With WC, we obtain for Ca substituting for Y in YPb3 (Pm-3m) (25% Ca) a density of states N(E) averaged over approximately EF ± 0.4 eV of 0.546 states/eV per atom.